DFT results

When the (11-20) surface of SrZnOTe (space group P63mc) (4.2 Å film) is calculated with N12, the electron affinity is 2.02 eV.
When AlPd6Ta (space group P4/mmm, tetragonal) is calculated with EAM (force field), the volume is 15.5 Å³/atom.
We ran HSEsol on BiI2O2Y (space group P4mm, tetragonal) and found that its mean electron effective mass is 0.26 m_e.
When As substituting for N (site 5 of 7) in Ti7VCN7 (space group R3m) (4.76% As) is calculated with DFT (r2SCAN), the density of states within about 0.4 eV of the Fermi level is 0.443 states/eV per atom.